Calculated properties

PBEsol gives a (11$\bar{2}$0)-oriented Cl1 Cs1 I1 Rb1 surface [R3m] (10.2 Å film) (remark: doubtful: it includes the strain energy of another functional's geometry) a surface formation energy of 0.2 J/m².
r2SCAN gives a (010)-oriented As1 Ni1 P1 surface [Pca2$_{1}$] (5.6 Å film) an ionisation energy of 4.8 eV.
PBEsol gives Zr incorporated on the Nb sublattice in ordered Ta$_{0.8}$Nb$_{0.2}$N [P$\bar{6}$m2] (1 in 4) (remark: doubtful) a D(E) averaged from about 0.4 eV below to about 0.4 eV above E$_{F}$ of 0.134 states/eV per atom.
PBEsol gives ScInAlGaO6 [R3] a cell volume per atom of 11 Å3/atom.
LDA predicts that a freestanding sheet of Cl1 N1 Zr1 [R$\bar{3}$m] (1 layer) has an ionisation energy of 6.8 eV.
PBE predicts that Co2Ni3Cu [Cm] has a cell volume per atom of 11 Å3/atom.
r2SCAN gives MgInAlO4 [R3m] a calculated largest energy gap near the Fermi level of 3.281 eV and a calculated gap between the highest occupied and lowest unoccupied levels of 3.281 eV.
PBEsol predicts that a (11$\bar{2}$0)-oriented Co1 Ru1 Sb2 Si2 surface [R3m] (6.2 Å film) has a ⟨d$_{NN}$⟩ of 2.391 Å, a film thickness measured between the outermost atomic centers of 5.407 Å and a minimum interatomic distance of 2.208 Å.